{"formula": "Li2MnCl4 (lithium manganese chloride)", "sg": "I-4, no. 82", "case": "120° spin spiral", "xc": "DFT-HSE06", "net magnetic moment μ [Bohr magnetons per atom]": 0.00}
{"formula": "Ag5SbO4S", "sg": "P4/nmm, no. 129", "xc": "SevenNet-l3i5 (machine-learned potential)", "incompressibility [GPa]": 47}